Computed values

With HSE06, we obtain for C on O's site next to Nb on Hf's site in monoclinic HfO2 in P21/c (remark: C_O–Nb_Hf(+7) may not be converged) a total magnetic moment in charge state +7 of 0 μ_B.
Calculations on interstitial hydrogen in wurtzite GaN with HSE06 yield a total magnetic moment in charge state +1 of 0 μ_B and a total magnetic moment in charge state -1 of 0 μ_B.
Calculations on a vacancy–calcium defect pair (Vac(Al)–Ca(Al)) in corundum (Al2O3) with HSE06 (remark: Ca_Al–v_Al(0) can rearrange into a lower defect; Ca_Al–v_Al can rearrange into a lower defect) yield a total magnetic moment in charge state 0 of 2 μ_B.
With HSE06, we obtain for Ga on Si's site next to Mg on Si's site in 4H-SiC in P63mc (remark: another spin is within 0.1 eV) a total magnetic moment in charge state -1 of 2 μ_B.